Formula & Symmetry & Theory & Result & observed \\
\hline
Cu₃F₂Mn₂O₄ & No. 12 & r²SCAN+rVV10 & density 5.36 g/cm³; energy above competing phases 187 meV/atom; cohesive energy 4.42 eV/atom; states at Fermi level 0.19 per eV per atom & - \\
CaFe5As3 & P21/m & DFT (r2SCAN) & density 6.63 g/cm³; cohesive energy 4.10 eV/atom; states at Fermi level 0.40 per eV per atom & - \\
Au₂K₃ & No. 62 & DFT (PBE) & density 4.28 g/cm³; energy above competing phases 7 meV/atom; cohesive energy 1.98 eV/atom; states at Fermi level 0.56 per eV per atom & - \\
Cl₉Cs₃Zr₂ & No. 194 & r²SCAN+rVV10 & density 3.57 g/cm³; energy above competing phases 7 meV/atom; cohesive energy 4.18 eV/atom & - \\
rock-salt AgF & - & DFT (r2SCAN) & density 7.07 g/cm³; energy above competing phases 9 meV/atom; cohesive energy 3.01 eV/atom & density = 7.076 g/cm³ (rock salt (B1)), cohesive energy = 136 kcal/mol (six-coordinate structure) \\
CrCl2F & Immm & r²SCAN+U & density 2.96 g/cm³; energy above competing phases 18 meV/atom & - \\
H₃MnN & No. 28 & r²SCAN+rVV10 & density 2.62 g/cm³; energy above competing phases 99 meV/atom; cohesive energy 3.28 eV/atom & - \\
AsCaCoH & No. 129 & DFT (r2SCAN) & density 4.89 g/cm³; energy above competing phases 7 meV/atom; cohesive energy 3.68 eV/atom; states at Fermi level 0.29 per eV per atom & - \\
Ge₆Tc₇U₄ & No. 229 & DFT (PBE) & density 11.90 g/cm³; energy above competing phases -178 meV/atom; cohesive energy 6.07 eV/atom; states at Fermi level 0.94 per eV per atom & - \\
CaCs₂Sn₄ & No. 15 & DFT (r2SCAN) & density 4.21 g/cm³; energy above competing phases 57 meV/atom; cohesive energy 2.77 eV/atom & - \\
BaHgSn & No. 194 & r²SCAN+rVV10 & density 7.57 g/cm³; energy above competing phases -26 meV/atom; cohesive energy 2.86 eV/atom; states at Fermi level 0.06 per eV per atom & - \\
ScIr3B4 & P63/m & DFT (r2SCAN) & density 12.84 g/cm³; energy above competing phases -62 meV/atom; cohesive energy 6.90 eV/atom; states at Fermi level 0.11 per eV per atom & - \\